Calculated properties

## ordered Ga0.75Al0.25P (space group No. 215)
r²SCAN+rVV10 results
ρ: 3.71 g cm⁻³
energy relative to competing phases: 3 meV per atom
atomization energy per atom: 3.95 eV per atom

## orthorhombic barium disilicate, spin-restricted
DFT-r2SCAN results
ρ: 3.76 g cm⁻³
atomization energy per atom: 6.37 eV per atom
experimental value: BaSi2O5 (orthorhombic, Pnma): density 3.7 g/cm³ (298 K)

## MnZrSi (space group No. 62)
DFT-r2SCAN results
ρ: 5.94 g cm⁻³
energy relative to competing phases: -78 meV per atom
atomization energy per atom: 5.30 eV per atom
DOS(EF): 0.24 per eV per atom

## SnCa7Sr24O32 (space group No. 160)
PBE0 results
ρ: 4.74 g cm⁻³
energy relative to competing phases: 47 meV per atom